First-principles data

Compound	Space group	Case	Theory	Remark	Result
Fe₂NiGa	I4/mmm, No. 139	(100)-oriented surface, 3.5 Å film	r2SCAN meta-GGA	-	magnetic moment 1.6 μB per atom
NbCo₂Te₃	P2₁/m, No. 11	-	rVV10	-	average volume per atom 23 Å3/atom
MgZn₄O₅	R3m, No. 160	N incorporated on the O sublattice (N_O) (site 4 of 5), 20% N	PBEsol+D3(BJ)	-	calculated energy gap between occupied and unoccupied states 0.000 eV
MnRuNiGa	F-43m	(110) surface, 6.2 Å film	DFT (PBEsol)	-	surface formation energy 2.1 J m-2
MgPtSn	P-62m	(10-10) surface, 4.3 Å film	r2SCAN meta-GGA	-	surface formation energy 1.0 J m-2
Zr₃NiCu₂Al₃	P31m, No. 157	Ag incorporated on the Cu sublattice (Ag_Cu), 1 in 6	DFT-LDA	doubtful: it includes the strain energy of another functional's geometry	ΔE_sub 0.6 eV
ZrFe₁₀Si₂	C2/m, No. 12	Sn incorporated on the Si sublattice (Sn_Si), 1 in 4	DFT (PBEsol)	-	cell length a 9.416 Å; unit-cell parameter b 8.234 Å; lattice parameter c 4.671 Å; average of the 10 shortest interatomic distances from the doping site 2.572 Å; relative change in mean atomic volume 4.012 %
YFeGe	I4/mmm, No. 139	(100)-oriented surface, 8.0 Å film	DFT (PBEsol)	-	work function 3.7 eV
NbW₃S₃Se₅	Cm, No. 8	neutral missing W atom (v_W) (site 1 of 3), 24-atom cell, from the pure elements	r2SCAN+rVV10	doubtful: the cell, or its vacuum, may be too small for this result	formation energy 5.2 eV
CaAuBi₂	P4/nmm, No. 129	-	HSE06 hybrid DFT	-	near-Fermi-level density of states (DOS, window half-width ≈ 0.2 eV) 0.433 states/eV per atom
NbNiTe₅	Cmcm, No. 63	ultrathin sheet, 1 layer	HSE06+D3(BJ)	-	near-Fermi-level density of states (DOS, window half-width ≈ 0.2 eV) 0.219 states/eV per atom
V2Ru3Ge2	R3m	(11-20) surface, 4.1 Å film	r2SCAN meta-GGA	-	avg. NN distance rNN 2.367 Å; z_max − z_min of the slab's atomic positions 2.411 Å; shortest interatomic distance d_min 2.284 Å
InGa₄As₅	I4̄m2, No. 119	-	r2SCAN+rVV10	-	formation enthalpy -0.4 eV per atom
Pb₂Sn₂SeTe₃	R3̄m, No. 166	(101̄0)-oriented surface, 6.4 Å film	DFT-LDA	doubtful: it includes the strain energy of another functional's geometry	surface formation energy 0.5 J m-2
Al₂AsSb	Fdd2, No. 43	-	evGW@r2SCAN	-	calculated energy gap 1.8 eV
Y₃MoC₃	Cmcm, No. 63	neutral missing Mo atom (v_Mo), 28-atom cell	DFT (PBEsol)	-	near-Fermi-level density of states (DOS, window half-width ≈ 0.4 eV) 0.401 states/eV per atom
Zr₄Ag	I4/mmm, No. 139	-	r2SCAN meta-GGA	-	near-Fermi-level density of states (DOS, window half-width ≈ 0.4 eV) 0.953 states/eV per atom
BaMo₂F₈	Immm, No. 71	neutral missing F atom (v_F) (site 1 of 3), 33-atom cell	DFT (PBEsol)	not the ground state	net spin magnetization integrated over the cell 19 μ_B; largest atomic spin magnetic moment 1.983 μ_B
rhombohedral Bi₂Te₃	-	Ru incorporated on the Bi sublattice (Ru_Bi), 1 in 14	rVV10	doubtful	ΔE_sub 1.3 eV
PbS₂	-	(010)-oriented film, about 10 Å thick, with Mn for the outermost Pb	r2SCAN meta-GGA	-	largest atomic spin magnetic moment 4.488 μ_B
Sr₂HfBiO₆	P2₁/c, No. 14	(010)-oriented surface, 6.0 Å film	HSE06 hybrid DFT	doubtful: it includes the strain energy of another functional's geometry	surface formation energy 0.9 J m-2
CsK₂InCl₆	R3, No. 146	Sr incorporated on the K sublattice (Sr_K) (site 2 of 2), 1 in 6	DD-r2SCANH	-	calculated energy gap between occupied and unoccupied states 3.593 eV; net spin magnetization integrated over the cell 1 μ_B; largest atomic spin magnetic moment 0.498 μ_B
B₄P₂AsSb	R3m, No. 160	-	PET-OMat-S (machine-learned potential)	-	lowest optical-branch frequency at the BZ center (negative for an imaginary mode) 95.49 cm-1
Ag₂CuAu₃I₈	C2, No. 5	-	HSE06 hybrid DFT	-	calculated energy gap 0.0 eV